DFT results

Zr5Ru6In (Immm)
functional: r2SCAN
reflectance dip wavelength: 520 nm
R at the reflectance dip: 49 %

V2AmK2RbO8 (P-3m1)
functional: r2SCAN
E_VBM − E_VBM(opposite spin): 2.27 eV
E_CBM(opposite spin) − E_CBM: 1.16 eV

AgK2Cl4 (P4/mmm)
functional: HSE06
theoretical minimum direct band gap: 1.69 eV

ScCe2Na3S6 (C2/m)
functional: HSE06
theoretical energy band gap: 2.75 eV

Zn4Sr3Ba (P4/mmm)
functional: r2SCAN
hyperbolic window width: 0.00 eV
interband ε2 averaged over 800–2500 nm: 29

KAgB2Br8 (R-3)
functional: r2SCAN+rVV10
Vzz(K): -0.101 ×10²¹ V/m²
asymmetry parameter η of the K EFG tensor: 0.00
modulus of the potassium nuclear quadrupole coupling e²Qq/h: 0.147 MHz
position of the highest-frequency peak in the potassium NQR spectrum: 0.074 MHz
Vzz(Ag): -1.32 ×10²¹ V/m²
asymmetry parameter η of the Ag EFG tensor: 0.00

C12H24N6O6S4 (P-1)
functional: r2SCAN+rVV10 shifted to the HSE06 gap
direct absorption onset at α = 1 μm⁻¹: 4.40 eV
theoretical absorption edge offset above Eg: 0.00 eV
direct absorption onset at α = 10 μm⁻¹: 4.41 eV
direct absorption coefficient at 589 nm: 0.00 per μm
ideal PCE at 0.5 μm absorber thickness (direct transitions only): 0.0 %

Ir3U (Pm-3m)
functional: r2SCAN
N(EF) with SOC: 1.06 per eV per atom

Pt7Mo (I4/mmm)
functional: r2SCAN
average volume per atom: 15.3 Å³ per atom

VCo2Se4 (Cm)
functional: r2SCAN
μ0M: 0.29 T
spin polarisation at the Fermi level: 100 %

Au7Mg (I4/mmm)
functional: r2SCAN
formation energy per atom: -0.21 eV atom⁻¹

Mg4Rh2In5 (P2/m)
functional: r2SCAN
average volume per atom: 20.7 Å³ per atom

Na4P3 (Cmcm)
functional: r2SCAN
average volume per atom: 21.7 Å³ per atom

Y2W2O13Te2 (P-1)
functional: r2SCAN
DOS effective mass md* of the conduction band: 8.8 m₀
effective density of states in the conduction band at 300 K: 6.5e+20 cm⁻³
energy offset of the second conduction band from the first: 0.06 eV
mh*: 4.1 m₀
hole DOS mass mdh: 4.7 m₀
VB effective density of states at 300 K: 2.6e+20 cm⁻³

K4ThMo4O16 (I41/a)
functional: r2SCAN
hole effective mass in the ab plane: 22 m₀
mh* (∥ c): 35 m₀

Hf2TiNbC4 (P2/m)
functional: r2SCAN
ε″ (interband, 3 eV): 14
ε″ (interband, 5 eV): 10

La2NiIr2 (Immm)
functional: r2SCAN
real part of the relative permittivity at 633 nm: 0.55
imaginary dielectric function ε2(633 nm): 27

ScY2Si2 (Immm)
functional: r2SCAN
net magnetization: 0.00 μ_B/atom

Zr2CBi (R-3m)
functional: r2SCAN
theoretical energy band gap: 0.00 eV

Sb2OTe2 (C2/m)
functional: r2SCAN+rVV10
electron band mass: 0.28 m₀

florenskyite (FeTiP)
functional: r2SCAN
Vzz(P): 1.15 ×10²¹ V/m²
asymmetry parameter η of the P EFG tensor: 0.75

YAcF6 (P42/m)
functional: r2SCAN
energy separation between the two highest valence bands: 0.00 eV

Li2Sr8B20O36(B2O5)(OH)2 (P-1)
functional: r2SCAN
n(H 1s) per atom summed over filled states: 0.3
mean energy of the filled hydrogen 1s states measured from the valence band edge: -6.98 eV
n(B 2p) per atom summed over filled states: 1.1
mean energy of the filled boron 2p states measured from the valence band edge: -5.89 eV
n(O 2p) per atom summed over filled states: 5.0
mean energy of the filled oxygen 2p states measured from the valence band edge: -3.62 eV

PbErInCl6 (P-31c)
functional: r2SCAN+rVV10 shifted to the HSE06 gap
remark: 4f levels left out
direct absorption onset at α = 1 μm⁻¹: 4.36 eV
theoretical absorption edge offset above Eg: 0.06 eV
direct absorption onset at α = 10 μm⁻¹: 4.58 eV
direct absorption coefficient at 589 nm: 0.00 per μm
ideal PCE at 0.5 μm absorber thickness (direct transitions only): 0.0 %

Al4Ga3Zn4 (Amm2)
functional: r2SCAN
elastic constant C44: 16.8 GPa
elastic constant C55: 4.8 GPa
elastic constant C66: 11.4 GPa

BaInBO3F2 (P6_3/m)
functional: r2SCAN
average volume per atom: 13.3 Å³ per atom

Au3IrLa2Ge4 (P4mm)
functional: r2SCAN
elastic constant C11: 170 GPa
elastic constant C12: 78.2 GPa
elastic constant C13: 94.2 GPa
elastic constant C33: 167 GPa
elastic constant C44: 48.7 GPa
elastic constant C66: 33.2 GPa

CoNi7Cu4 (P-3m1)
functional: r2SCAN
worst-axis ρ0λ: 12.2 ×10⁻¹⁶ Ω m²
current spin polarization: 44 %

ThAlRbS4 (P2_1/m)
functional: r2SCAN+rVV10 shifted to the HSE06 gap
direct absorption onset at α = 1 μm⁻¹: 3.57 eV
theoretical absorption edge offset above Eg: 0.46 eV
direct absorption onset at α = 10 μm⁻¹: 4.00 eV
direct absorption coefficient at 589 nm: 0.00 per μm
ideal PCE at 0.5 μm absorber thickness (direct transitions only): 0.9 %

SnPd2SrSb (P4/nmm)
functional: r2SCAN
n(Sb 5s) per atom summed over filled states: 1.6
occupied Sb 5s band center relative to the Fermi level: -9.81 eV
n(Sb 5p) per atom summed over filled states: 3.8
occupied Sb 5p band center relative to the Fermi level: -3.19 eV

Zn4Ni5 (I4/mmm)
functional: r2SCAN
remark: metallic, and in good metals electrons carry most of the heat
Pugh's ductility index (B/G): 2.45
speed of longitudinal sound waves: 5.30 km/s
transverse acoustic velocity: 2.73 km/s
Debye sound velocity vD: 3.05 km/s
θ_Debye: 402 K
glass limit of κ_lat: 1.2 W/(m K)

Au3GeSb2 (I4/mmm)
functional: r2SCAN
hyperbolic window width: 0.00 eV
interband ε2 averaged over 800–2500 nm: 61